DFT results

With r2SCAN, we obtain for a (01-12)-oriented surface of KLiMg<sub>2</sub>Sb<sub>2</sub> (#164) a surface energy per unit area of 0.40 J/m^2.